{"formula": "gallium selenide (GaSe)", "sg": "C2", "xc": "vdW-DF-cx", "formation energy [eV/atom]": -0.47, "experimental value": "GaSe (phase not stated): formation enthalpy -38.5 kcal/mol (298 K)"}
{"formula": "chromium cadmium carbide (Cr2Cd2C)", "sg": "P-3m1", "xc": "PBEsol", "formation energy [eV/atom]": -0.01}
{"formula": "tetragonal CuMnAs", "xc": "r2SCAN+rVV10", "formation energy [eV/atom]": -0.17}
{"formula": "thallium gold selenide (TlAuSe)", "sg": "Cmcm", "xc": "r2SCAN", "formation energy [eV/atom]": -0.30}
{"formula": "BiSbF", "sg": "P-1", "xc": "r2SCAN+rVV10", "formation energy [eV/atom]": -1.11}
{"formula": "W2Cr2InO3F9", "sg": "R32", "xc": "r2SCAN+U", "formation energy [eV/atom]": -2.45}
{"formula": "lithium manganese iron oxide (LiMn2Fe3O8)", "sg": "P43212", "xc": "r2SCAN+U", "formation energy [eV/atom]": -1.89}
{"formula": "intermetallic La2Co15Ni2", "sg": "R-3m", "xc": "r2SCAN", "formation energy [eV/atom]": 0.00}
{"formula": "chromium ruthenium antimonide (Cr2RuSb6)", "sg": "Pnnm", "xc": "r2SCAN+rVV10", "formation energy [eV/atom]": -0.14}
{"formula": "cobalt beryllium germanide (Co2BeGe)", "sg": "P-6m2", "xc": "r2SCAN", "formation energy [eV/atom]": 0.13}
{"formula": "vacancy-ordered double perovskite SnCs2Br6", "sg": "Fm-3m", "xc": "r2SCAN+rVV10", "formation energy [eV/atom]": -1.46}
{"formula": "indium tungsten oxide (In2W2O5)", "sg": "P21/c", "xc": "r2SCAN+rVV10", "formation energy [eV/atom]": -1.75}